DFT results

We ran r²SCAN+rVV10 on rescaled r²SCAN geometries on interstitial Cl in Al1 N2 Ti1 (No. 141) (preferred site, Cl from HCl with H$_{2}$ evolution) (remark: not checked against measurements; the small cell strains the interstitial, raising its energy) and found that its solution energy E$_{sol}$ excluding zero-point energy is 8.37 eV and its heat of solution with the ZPE correction calculated in r2SCAN is 8.39 eV.

We ran harmonic transition-state theory on optB88-vdW//rev-vdW-DF2 on the dissociation of SiH$_{3}$N(CH$_{3}$)$_{2}$* into N(CH$_{3}$)$_{2}$* and SiH$_{3}$* on the Si-terminated CoSi$_{2}$(111) slab precovered by CO at 3.6 per nm² (cell cross-section 1.12 nm^2) (remark: the same calculation in rev-vdW-DF2 missed its lab check on clean surfaces' barriers; a lower path may have been missed; may be too fast, as any rise to the separated fragments isn't counted) and found that its decadic logarithm of the forward rate coefficient in s⁻¹ at 200 °C is 4.2, its decadic logarithm of the forward rate coefficient in s⁻¹ at 300 °C is 5.6 and its decadic logarithm of the forward rate coefficient in s⁻¹ at 400 °C is 6.5.

When the band of the Si-O stretch of OH bonded to Si (mixed with the bend of OH bonded to Si; motion of the slab's own bonds; the lower in wavenumber of 2 such; 2 modes per cell) at the reacting site before the step B-O-H* + HfCl4 → B-O-HfCl3* + HCl (earlier: BCl3 binds at O-H and loses Cl as HCl, then H2O replaces the grafted group's Cl with OH, releasing HCl (twice)) on α-cristobalite SiO$_{2}$(101) surface with 4.9 single silanol groups per nm² (supercell cross-section 1.6 nm²) is calculated with PBEsol, the mean bond distance of the stretching bonds is 1.636 Å.

We ran r²SCAN on r²SCAN+rVV10 geometries on intact adsorbed SiMe3(NHSiMe3) on bare monoclinic HfO2(001) (coverage 0.95 per nm²) (remark: the surface is metastable, as it has a lower form; at best metastable, as a reacted form is lower; a bond of the surface opens) and found that its E$_{vac}$(with adsorbate) − E$_{vac}$(without adsorbate) is -0.71 eV.

We ran r2SCAN on a pair made of a Si atom occupying a Hf lattice site and a Ga atom occupying a Hf lattice site in ordered Hf$_{0.5}$Zr$_{0.5}$O$_{2}$ (No. 7) (polar orthorhombic phase, Hf and Zr in alternate (001) planes, charge -1, C1 symmetry, local vibrational mode: the 2nd highest of 3, mainly a stretch of O-Si) and found that its fractional contribution to the kinetic energy of the mode from one oxygen atom located 1.66 Å from the defect silicon is 0.60, its mode kinetic energy fraction on the defect Si is 0.18, its fractional contribution to the kinetic energy of the mode from one oxygen atom located 1.64 Å from the defect silicon is 0.12 and its fractional contribution to the kinetic energy of the mode from one oxygen atom located 1.68 Å from the defect silicon is 0.06.

We ran optB88-vdW//rev-vdW-DF2 on the reaction H2* + F* → HF* + H* on Ru/Si-terminated CsCl-type RuSi(110) precovered with 15.4 F per nm² (cell cross-section 0.97 nm^2) (remark: the same calculation in rev-vdW-DF2 missed its lab check on clean surfaces' barriers; the surface itself rearranges; the layer rearranges into a lower form than its reference; an adsorbed state may be short-lived; the layer has a lower arrangement that the search missed; the search may have missed a lower arrangement of the layer; may include a further rebuilding of the surface; the layer is metastable) and found that its reaction barrier referenced to the separately adsorbed reactants is 0.26 eV and its reverse barrier referenced to the products adsorbed separately is 0.94 eV.

We ran HISS on a Si vacancy near the interface of HfO2/SiO2 on Si0.75Ge0.25(001) strained to Si (3.1 Å into the Si0.75Ge0.25 from interface 4, the lower (001) face of Si0.75Ge0.25 against SiO2, at a site bonded to 2 Ge + 2 Si) (remark: one site in one model; not converged with the cell's size; the same calculation in HSE06 missed its lab check) and found that its -1/-2 trap level above the Si$_{0.75}$Ge$_{0.25}$ valence band edge is 1.04 eV.

We ran PBEsol on HSE06 geometries on a pair made of a N interstitial and an Y atom occupying an Al lattice site in wurtzite aluminum nitride (charge +2, spin 1/2, about C1 symmetry, nucleus: N with 1 N at 1.19 Å, 2 Al at 1.96 to 2.00 Å and 1 Y at 2.42 Å, part of the defect, 1.19 Å from the atom with the most spin) and found that its isotropic part of the nitrogen-14 hyperfine tensor is -0.62 MHz, its ¹⁴N anisotropic hyperfine constant b (A∥ = a + 2b) is 15.2 MHz, its ¹⁴N NQCC is 2.69 MHz and its ∫(ρ↑ − ρ↓) dV over the atom's Voronoi cell is 0.272 electrons.

When the etch step (*N)2SiF2 + HCl(g) → (*N)SiClF2 + *NH (HCl breaking the Si-N back bond; once the site has reacted with 1 HF; the site also has a dative bond to *NH2) on NH$_{2}$/NH-terminated β-Si$_{3}$N$_{4}$(0001) (6.0 and 6.0 nm⁻², respectively) (1.50 nm^2 surface supercell) is calculated with rev-vdW-DF2//r²SCAN+rVV10 (remark: not checked against measurements; other bonds change too), the reaction energy from the separated reactants to the product, at the best site found is -0.96 eV.

When adsorbed RhCl(PF₃)₂ on Rh(211) with preadsorbed O at 7.9 atoms/nm² (1.78 nm² cell) is calculated with rev-vdW-DF2 (remark: the surface itself rearranges; the layer rearranges into a higher form than its reference, and a lower one may exist; it may split as it lands), the shortest rhodium-rhodium bond from adsorbate to surface is 2.62 Å, the d(Cl_ads–Rh_surf), shortest is 2.46 Å, the d(P_ads–Rh_surf), shortest is 2.46 Å, the Rh-Cl bond length of the adsorbed species is 2.46 Å, the longest Rh-P bond length in the adsorbate is 2.28 Å and the longest F-P bond length in the adsorbate is 1.61 Å.

We ran HISS on N_O defect near the interface between amorphous Al$_{2}$O$_{3}$ and the amorphous InGaZnO$_{4}$ beneath it (mixed Ga/In/Zn coordination (2/1/1), 6.6 Å inside a-InGaZnO$_{4}$ from interface 2) (remark: one site in one model; shallow levels aren't counted; includes a wider rearrangement of the stack; a more oxidized form may be more stable) and found that its q(E$_{F}$ = E$_{VBM}$), a-InGaZnO$_{4}$ is 5 e and its equilibrium charge state at E$_{F}$ = E$_{C}$ in a-InGaZnO$_{4}$ is -1 e.

When a Re atom occupying a Zn lattice site in wurtzite zinc oxide (charge +2, spin 3/2, about Cs symmetry, nucleus: Zn with 4 O at 1.92 to 2.09 Å, 3.06 Å from the atom with the most spin, mean of 2 alike) is calculated with r²SCAN on HSE06 geometries (remark: the isotropic part lacks core polarization), the ⁶⁷Zn Fermi contact parameter a is 9.58 MHz and the Zn-67 anisotropic HFCC A$_{dip}$ (A∥ = A$_{iso}$ + 2A_dip) is 0.19 MHz.

We ran r2SCAN on a pair made of an O vacancy and a Ca atom occupying a Ga lattice site in β-gallium oxide (No. 12) (net charge -1, O and Ga sites with O–Ga bond lengths of 1.84–1.94 Å (×3) and 1.94–2.07 Å (×6) respectively) (remark: the vacancy's electrons may be shared out unevenly) and found that its average Bader charge of 2 Ga atoms 2.3 Å from the defect center is 1.29 e, its average Bader charge of 4 O atoms 2.5 Å from the defect center is -1.33 e, its Bader partial charge q on one oxygen atom lying 2.8 Å from the defect center is -1.32 e, its Bader partial charge q on one oxygen atom lying 2.9 Å from the defect center is -1.32 e, its average Bader charge of 2 O atoms 3.0 Å from the defect center is -1.29 e and its Bader partial charge q on one oxygen atom lying 3.2 Å from the defect center is -1.32 e.

We ran BEEF-vdW + harmonic transition-state theory on rescaled rev-vdW-DF2 geometries and vibrations on C out-diffusion at the Si/Ti-terminated Ti$_{5}$Si$_{3}$(0001) surface (2.1 C atoms/nm², from the lowest-energy site at a depth of 2.15–4.3 Å to the lowest-energy site within 2.15 Å below the surface) (remark: not checked against measurements) and found that its log₁₀ rate constant (s⁻¹) at 200 °C is -22.7, its log₁₀ rate constant (s⁻¹) at 300 °C is -16.5 and its log₁₀ rate constant (s⁻¹) at 400 °C is -12.1.

We ran r²SCAN with HSE06 band edges on a Pt atom occupying a La lattice site in A-type lanthanum oxide (remark: a charge may not be stable; the carriers may be the host's own; a further charge may be stable) and found that its max. stable charge state q is 6 e.

We ran LC-ωPBE-D3(BJ)/SMD//B3LYP-D4 with no outer waters on the aqueous [TiF$_{5}$(OH)]²⁻/[TiF$_{5}$(H$_{2}$O)]²⁻ couple with H⁺ uptake (remark: the same calculation in ωB97M-V/SMD missed its lab check; the method's mean absolute error on like measurements is 0.44 V) and found that its E°_red (vs. SHE) is -0.39 V.

We ran r²SCAN+rVV10 on SiMe3Cl adsorbed on fluorinated bixbyite Y2O3(111), with 9.3 F per nm² (coverage 0.52 × 10¹⁴ cm⁻², molecular state) (remark: one of several forms of this termination; at best metastable, as a reacted form is lower in r2SCAN+rVV10) and found that its E$_{def}$,surf is 0.08 eV, its molecular deformation energy on adsorption is 0.09 eV, its interaction energy of adsorbate and substrate frozen in their adsorbed geometries is -0.79 eV and its ΔE$_{c}$,nl on adsorption (nonlocal dispersion term) is -0.31 eV.

When an O atom (bonded to 1 Si at 1.58 Å and 1 Ga at 1.85 Å with an angle of 115°; 2.6 Å from the defect's centre; 1.4 Å into the amorphous SiO2 from the interface at the N face (000-1) of GaN) at an O vacancy (charge 0; 1.7 Å into the amorphous SiO2 from the interface at the N face (000-1) of GaN) in a stack of SiO2 on the polar faces of GaN is calculated with PBEsol ΔSCF on HSE06 geometries (remark: atoms' shifts narrowly missed their lab check; one small model of the interface), the O 1s core-electron binding energy shift (ΔCEBE), zeroed at the interior average of the amorphous SiO$_{2}$ film without the defect is -1.56 eV, the O 1s initial-state shift with respect to the average binding energy in the interior of the amorphous SiO$_{2}$ without the defect is -0.57 eV and the ΔBE(O 1s), final-state component, w.r.t. avg. BE inside defect-free a-SiO$_{2}$ is -0.99 eV.

We ran HSE06 on r²SCAN geometries on an O atom (bonded to 1 In and 2 Ga; 3.54 Å from the defect) at interstitial H (charge +1; as a hydroxyl; nearest metals Ga at 2.4 Å, Ga at 2.6 Å, Ga at 2.9 Å, Ga at 2.9 Å and In at 3.1 Å) in amorphous In-Ga oxide (In:Ga = 1:5) (remark: such values missed their lab check; a learned potential made the glass; includes a lasting rearrangement of the glass) and found that its nuclear quadrupole coupling constant C_Q of ¹⁷O is 2.39 MHz.

When a C atom (in C6MoO5; bonded to O and Mo; C-O 1.18 Å, C-Mo 2.02 Å) of reacted Mo(CO)6 (split into C6MoO5 (on Si and Ti) and O (on Si and Ti)) on clean (001) face of TiSi$_{2}$ in the C54 structure (adsorbate coverage of 0.64 per nm²) is calculated with RPBE ΔSCF on r²SCAN+rVV10 geometries (remark: its lab check passed, but had no case like this; the thin slab distorts; the surface is metastable, as it has a lower form; other products may be lower), the E$_{B}$(C 1s) (E$_{F}$ = 0, calibrated to one experimental line) is 286.11 eV.

When the splitting of surface-bound N$_{2}$H$_{4}$ into 2 surface-bound NH$_{2}$ fragments on the (0001) face of ruthenium already carrying 2.0 CH$_{2}$CHCHCH$_{2}$ per square nanometer (cell cross-section 1.02 nm^2) is calculated with rev-vdW-DF2 (remark: this method missed its lab check on clean surfaces' barriers), the barrier height from the adsorbed reactant to the transition state is 0.39 eV, the reverse barrier referenced to the products adsorbed separately is 2.28 eV and the change in apparent activation energy relative to the clean surface, both measured from the gas phase is 0.62 eV.

When the reaction Si-C + HBr → Si-Br + H-C of one molecule with one Si-C bond in amorphous Si$_{42}$C$_{10}$O$_{64}$ cell representing H-free SiOC with 9 at.% C (local geometry of one 1.97 Å bond selected for an energetically low transition state: target Si linked to 2 O and 2 C, outgoing C to 4 Si with back bonds at 84°, 104° and 129° to the reacting bond) is calculated with rev-vdW-DF2 on r²SCAN+rVV10 geometries (remark: the same calculation in r2SCAN+rVV10 missed its lab check on reaction energies; the glass is a bond-switching model), the energy of reaction from the separated gas molecule and glass, negative when energetically favored is 0.53 eV.

We ran r²SCAN ΔSCF on r²SCAN+rVV10 geometries on a surface N atom (bonded to 3 Ga, and to Zr of the adsorbate; 0.1 Å below the adsorbate-free surface's top heavy atom; one of 2 alike) beside intact adsorbed ZrCl4 on clean GaN(10-10) (adsorbate coverage of 1.01 per nm²) (remark: its lab check passed, but had no case like this) and found that its N 1s binding energy (referenced to the vacuum level of the adsorbate-free surface, calibrated to one measured line) is 401.79 eV, its N 1s CLS relative to the substrate component is 0.00 eV, its ΔBE_initial(N 1s) vs. substrate peak is 0.00 eV and its core-hole screening contribution to the N 1s BE shift relative to the substrate signal is 0.00 eV.

We ran r2SCAN on anatase TiO2 (I41/amd) with Sn on 3.12% of the Ti sites (9.1×10²⁰ cm⁻³) (periodic array of neutral dopants, at the undoped r2SCAN lattice, no spin-orbit coupling) (remark: not checked against measurements) and found that its rms electron–impurity matrix element times supercell volume at momentum transfer 0.66 Å⁻¹, 0.12 eV from the band edge is 64 eV Å³.